rock-salt lead sulphide, Si_Pb by r2SCAN+rVV10 with HSE06 band edges + a hydrogenic model with r2SCAN's band mass (remark: spin-orbit coupling matters here, and is left out; this method missed its lab check) → ε(+2/+1) − Ev 0.80 eV, Ec − ε(+2/+1) 0.00 eV, ε(+1/0) − Ev 0.80 eV, Ec − ε(+1/0) 0.00 eV
reaction RhCp(CO)2* → Rh(cyclo[CCHCHCHCH])(CO)2* + H* on Rh(211) precovered with 11.2 H per nm², in-plane cell area 1.78 nm² by harmonic transition-state theory on rev-vdW-DF2 (remark: this method missed its lab check on clean surfaces' barriers; an adsorbate's ring lies on the surface, and has nearly left its metal; the barrier may be too low, as DFT didn't follow the whole path; DFT didn't follow the whole path; the saddle is mainly another motion than the bond's breaking; may be too fast, as any rise to the separated fragments isn't counted) → log10 of the forward rate constant in s⁻¹ at 200 °C 6.1, log10 of the forward rate constant in s⁻¹ at 300 °C 7.4, log10 of the forward rate constant in s⁻¹ at 400 °C 8.3
InAlP2 (P-4m2) with Te on 1.56% of the P sites (3.4×10²⁰ cm⁻³), ordered alloy, periodic array of neutral dopants, at the undoped r2SCAN lattice, no spin-orbit coupling by TASK on r2SCAN geometries (remark: not checked against measurements) → ratio of doped to pristine band group velocity at the Fermi level, with supercell folding corrected for 0.99, unfolded-band spectral weight at kF 94 %, site-projected band weight on Te (Fermi surface) 1.4 %, contribution of the replaced host atom to the band at the Fermi surface before doping 0.7 %
Cu (copper) [#225], substitutional Ni on the Cu site at the 1/2⟨110⟩ 60° dislocation, 1/2⟨110⟩(111) slip system, dislocation line along ⟨110⟩, one defect every 7.6 Å along the dislocation by r2SCAN on PBEsol geometries (remark: this method missed its lab check) → defect–dislocation interaction energy, with attraction counted as positive 0.04 eV
reaction Mo(PhEt)2* → Mo(cyclo[C(CHCH3)CHCHCHCHCH])(PhEt)* + H* on Mo(321) precovered with 9.0 NH per nm², 1.67 nm² cell, PhEt: ethylbenzene by harmonic transition-state theory on rev-vdW-DF2 (remark: this method missed its lab check on clean surfaces' barriers; the layer rearranges into a higher form than its reference, and a lower one may exist; the search may have missed a lower arrangement of the layer; may be too fast, as any rise to the separated fragments isn't counted) → log10 of the forward rate constant in s⁻¹ at 200 °C -1.1, log10 of the forward rate constant in s⁻¹ at 300 °C 1.0, log10 of the forward rate constant in s⁻¹ at 400 °C 2.6, log10 γ (reaction probability per gas-phase collision with the surface, no blocking by the layer, 300 °C) -11.2
clean MgO(100), Si atom (in Cl3Si; bonded to 3 Cl, and to O of the surface) of the adsorbed product of the step Si2Cl6 → SiCl3* + SiCl3* (SiCl3 = trichlorosilyl), surface coverage 0.71 nm⁻² by PBEsol ΔSCF on r2SCAN+rVV10 geometries (remark: its lab check passed, but had no case like this; the product may have lower forms) → Si 2p3/2 binding energy (referenced to the vacuum level of the adsorbate-free surface, calibrated to one measured line) 107.99 eV
free-standing (010) slab of polar orthorhombic (Pca21) ZrO2 with 2 cation layers, c as the polar axis, 2 O removed from each side per 27 Å² cell, 2 F added for every O removed by one-shot HSE06 on r2SCAN+rVV10 orbitals and geometries (remark: not checked against measurements; it may have no barrier to the lower form; only metastable) → surface energy (mean of both faces, relative to the crystal and free HF and H2O at 0 K) -0.92 J/m^2, energy measured from bulk monoclinic (P21/c) and reservoirs of free HF and H2O at 0 K -703.0 meV per cation
F_O in low-density a-InGaZnO4 (5.53 g/cm³), EF = E_CBM, chemical potentials from ½F2 and ½O2, O site with bonds of 1.82 Å to Zn, 1.90 Å to Ga, and 2.21 and 2.49 Å to In before substitution by HISS (remark: a learned potential made the glass; not checked against measurements; one site in one model) → defect formation energy, q = +1 0.32 eV